First-principles data

(100)-oriented Mg3La2Pd2 surface (space group #12), t_film = 9.6 Å
functional: GGA-PBEsol
work function: 3.03 eV

WC-type HfS (space group P-6m2), (11-20) surface, 11.7 Å film
functional: GGA-PBEsol
work function: 3.72 eV

Mg2Cd3ZnTe6 (space group #115), neutral Mg vacancy (V_Mg), calculated in a cell of 24 atoms
functional: DD-RSH-CAM
remark: doubtful: the moment doesn't fit the electron count, so bands are partly filled on this k-mesh
calculated widest gap near the Fermi level: 1.591 eV
calculated gap between filled and empty levels: 0.000 eV
net spin moment of the cell: 1.25 μB
largest spin moment on one atom: 0.223 μB

CaMg8Rh4 (space group #139), Pd atom occupying a Rh lattice site (Pd_Rh), 25% Pd doping
functional: LDA
remark: doubtful: the average over energy may be far from the value at the Fermi level itself, and can even change the other way
density of states within about 0.4 eV of the Fermi level: 0.449 states/eV per atom